| formula | theory | remark | 0 K thermochemical threshold energy [eV] |
|---|---|---|---|
| the gas-phase ion-pair formation e⁻ + CrOCl2 → CrCl2⁺ + O⁻ + e⁻ | CCSD(T)//ωB97X-D3(BJ) | not checked against measurements; some of this molecule's thresholds have a large triples correction | 13.26 |